- Ni3Pd2Pt6 (P-1): DFT-r2SCAN total magnetic moment per atom 0.53 μB/atom
- Ni9IrPt2 (P4/mmm): DFT-r2SCAN total magnetic moment per atom 0.77 μB/atom
- CrPd4Cu3 (P4/mmm): DFT-r2SCAN total magnetic moment per atom 0.00 μB/atom
- FeNiIrGa (F-43m): DFT-r2SCAN total magnetic moment per atom 1.02 μB/atom